Computed values

| Formula | Symmetry | Case | Functional | Remark | Result |
|---|---|---|---|---|---|
| a-InZnO (In:Zn = 5:1) | - | O atom (of a hydroxyl; neighbours In at 2.12 Å (which has 6 O), In at 2.24 Å (4 O), In at 2.50 Å (6 O); H at 1.003 Å; 1.0 Å from the defect) at interstitial H (charge -1; as a hydroxyl; nearest metals Zn at 2.4 Å, In at 2.6 Å, In at 2.9 Å, In at 3.0 Å and In at 3.0 Å) | LAK on r2SCAN geometries | such values missed their lab check; a learned potential made the glass; the structure isn't a minimum in HSE06; it may ionize in a larger cell; metals trap two of the electrons, and in HSE06 such forms are almost never as stable as charge +1; includes a lasting rearrangement of the glass | ¹⁷O quadrupole coupling C_Q (eQV_zz/h) -4.92 MHz; electric field gradient asymmetry parameter 0.43 |
| the reactant complex of the gas-phase ligand exchange MoH2(EtCp)2 + AlCl3 → MoH(EtCp)2Cl + AlHCl2 | - | singlet | ωB97X-D3(BJ) | - | relative entropy at 298 K and 1 bar (vs. separated reactants) -187.4 J/(mol K); internuclear distance R(Mo–Al) of the additional bond between the two reactant fragments 2.73 Å; Mayer bond order (MBO) of the additional Mo–Al bond linking the reactants 0.48; internuclear distance R(H–Al) of the additional bond between the two reactant fragments 2.08 Å; Mayer bond order (MBO) of the additional H–Al bond linking the reactants 0.14; Hirshfeld group charge Q of the atoms originating from the first reactant 0.52 e |
| monoclinic HfO<sub>2</sub> | - | nitrogen on the oxygen site neighboring a vacancy on the oxygen sublattice, 4-fold Hf-coordinated O site (mean distance 2.20 Å) and 4-fold Hf-coordinated O site (mean distance 2.20 Å), total magnetic moment 0 μB for q = -1 and 1 μB for q = -2, metastable configuration for q = -2 | HISS | the pair isn't bound at some charges | generalised configuration coordinate offset ΔQ between the -1 and -2 charge states 2.27 amu^½ Å; maximum atomic displacement between charge states -1 and -2 0.11 Å |
| alpha-quartz SiO2 | P3221 | Hf on Si's site next to Sn on Si's site, charge -1, spin 1/2, about C1 symmetry, nucleus: O with 1 Si at 1.59 Å and 1 Sn at 2.06 Å, 2.06 Å from the atom with the most spin | HSE | a lower, rearranged state exists | atomic p spin population ρ<sub>p</sub> (PAW sphere) 0.142 electrons |
| amorphous Ga2O3 | - | Ga atom (with a share of the trapped electrons; neighbours O at 1.95, 1.97, 1.99 and 2.04 Å; nearest metal Ga at 2.44 Å; 2.59 Å from the defect) at interstitial H (charge -1; as a hydroxyl; nearest metals Ga at 2.4 Å, Ga at 2.6 Å, Ga at 3.0 Å, Ga at 3.4 Å and Ga at 3.4 Å) | r2SCAN ΔSCF | not checked against measurements; a learned potential made the glass; metals trap two of the electrons; includes a lasting rearrangement of the glass; without the cell's charged background, about 0.2 eV higher per unit of positive charge | Ga 2p binding energy relative to the average for gallium in the defect-free film -0.29 eV |
| w-AlN | - | iridium on the aluminum site, charge 0, spin 1, about C3v symmetry, nucleus: Al with 4 N at 1.85 to 1.89 Å, 3.16 Å from the atom with the most spin, mean of 6 alike | PBEsol on HSE06 geometries | the isotropic part lacks core polarization | ²⁷Al isotropic hyperfine coupling constant 9.68 MHz; ²⁷Al anisotropic hyperfine constant b (A∥ = a + 2b) 0.73 MHz |
| alpha-Al<sub>2</sub>O<sub>3</sub> | - | nitrogen on the oxygen site neighboring a copper interstitial, charge +3, spin 3/2, about C1 symmetry, nucleus: N with 1 Cu at 1.93 Å and 4 Al at 1.96 to 2.27 Å, part of the defect and with the most spin | HSE | the sign means little, as η is near 1 | ¹⁴N quadrupole coupling constant e²qQ/h -4.43 MHz; asymmetry parameter η 0.99 |
| an N vacancy with added O near the interface of Si3N4 on the polar faces of GaN | - | 1.2 Å into the amorphous Si3N4 from interface 1, the Ga face, (0001), of GaN against Si3N4 | r²SCAN | one site in one model; shallow levels aren't counted | q (E<sub>VBM</sub> ≤ E<sub>F</sub> ≤ E<sub>CBM</sub>, GaN) 1 e |